First-principles data

2H-tungsten disulphide (P6₃/mmc, #194), defect pair of carbon incorporated on the sulfur sublattice and nitrogen incorporated on the sulfur sublattice, 2H polytype, at the measured lattice, charge -1 / r²SCAN (remark: such values missed their lab check, which had only other elements) / W 4f binding-energy shift from the defect-free crystal in the initial-state approximation (average of 3 atoms 1.9 Å from the defect center): -0.63 eV / S 2p binding-energy shift from the defect-free crystal in the initial-state approximation (average of 11 atoms 3.5 Å from the defect center): -0.50 eV